A suspended 0.82 nm diameter [100]-oriented nanowire of RhAl (rhodium aluminide) (space group Pm-3m) (12 atoms per repeat, as Al6Rh6) was studied in PBEsol + non-self-consistent spin-orbit coupling on rescaled r2SCAN geometries, where its density of states at the Fermi level equals 0.458 states/(eV atom).